When Ta(HI)(NH)I/ε-TaN(10-11) (N-terminated surface) is calculated with rev-vdW-DF2, the shortest Ta–N bond length between adsorbate and surface is 2.11 Å, the shortest Ta-Ta bond length at the adsorbate/surface interface is 2.73 Å, the shortest I–Ta bond length between adsorbate and surface is 2.91 Å, the shortest N–Ta bond length between adsorbate and surface is 2.16 Å, the longest Ta-I bond length in the adsorbate is 2.87 Å and the intra-adsorbate I–H bond length is 1.72 Å.